Benchmark for C40 TaGe2

Density. Calculations give 11.26 g/cm³ with DFT (r2SCAN) and 11.42 g/cm³ with DFT (PBEsol). Measurements give 11.392 g/cm³ (CrSi2 type, X-ray density) and 11.28 g/cm³ (CrSi2 type, pycnometric).

Band gap. Calculations give 0.00 eV with hybrid DFT (HSE06), 0.00 eV with DFT (r2SCAN), 0.00 eV with AM05, 0.00 eV with SCAN, 0.00 eV with OFR2, 0.00 eV with mBEEF, 0.00 eV with DFT (PBEsol), 0.00 eV with DFT-LDA, 0.00 eV with optB88-vdW, 0.00 eV with TM and 0.00 eV with MVS. Measurements give 0 eV (C40, a metal, no gap).